Calculated properties

Formula & Case & Functional & Remark & Arrhenius activation energy Ea,des for desorption of the intact molecule, T = 250 °C [eV] & log10[k_des,mol (s⁻¹)] at 150 °C & log10[k_des,mol (s⁻¹)] at 250 °C & log10[k_des,mol (s⁻¹)] at 350 °C \\
\hline
amorphous Ta2O5 with 4.7 OH per nm² & HfCl4 adsorbed on a full inhibitor layer of butylphosphonic acid (bound by BuPO3H2 + OH* → PC4H10O3* + H2O; 4.7 per nm²), less one molecule per cell,, 1.27 nm² cell & transition-state theory on HSE06-D3(BJ)//r2SCAN+rVV10 & not checked against measurements; one patch of a glass that a learned potential made; the reference layer relaxed to a lower form; the slab has a lower form; with estimated vibrations & 1.74 & -3.3 & 0.7 & 3.4 \\